DFT results

O vacancy with added NH near the interface of amorphous Al2O3 on amorphous In3GaZn2O8, 0.4 Å into the amorphous In3GaZn2O8 from interface 1 by HSE (remark: one site in one model) → net spin moment (charge state +2) 0.00 μB
wurtzite AlN co-doped with Zn (4.17% of cation sites) and Zr (4.17% of cation sites), stress-free, one quasi-random Al44Zn2Zr2N48 cell by r²SCAN → longitudinal sound speed along c at open circuit 10.37 km/s